GFN1-xTB (tight binding) predicts that monoclinic Mo$_{3}$Se$_{3}$S$_{2}$Te (space group Cm) (remark: doubtful: it relaxed to a cell whose proportions differ from the given one's by over 8%) has a bulk modulus B$_{0}$ of 60 GPa.
PET-MAD-S 1.6 (machine-learned potential) gives orthorhombic ordered Cd$_{0.2}$Hg$_{0.6}$Zn$_{0.2}$Se (space group Imm2) a bulk modulus B$_{0}$ of 49 GPa.
SevenNet-0 (machine-learned potential) gives tetragonal Ti$_{4}$FeCu$_{3}$ (space group P4/mmm) (remark: doubtful: it relaxed to a cell whose proportions differ from the given one's by over 8%) a bulk modulus B$_{0}$ of 113 GPa.
PET-MAD-S 1.6 (machine-learned potential) predicts that Ge5STe4 (space group C2/m) has a bulk modulus B$_{0}$ of 53 GPa.